DFT results

r²SCAN run on La4 N5 Zr1 (C2/m, no. 12) finished: density = 7.01 g/cm³, energy above competing phases = 25 meV/atom, cohesive energy = 6.13 eV/atom, states at Fermi level = 0.18 per eV per atom
GGA-PBEsol run on Al26 B54 Yb1 (P6/mmm, no. 191) finished: density = 3.49 g/cm³, energy above competing phases = 13 meV/atom, states at Fermi level = 0.13 per eV per atom